{"formula": "Zr2W2C3", "sg": "R3m", "case": "substitutional vanadium on the tungsten site (site 1 of 2), 1/8 substitution", "xc": "GGA-PBEsol", "DOS within ~0.4 eV of E_F [states/eV per atom]": 0.392}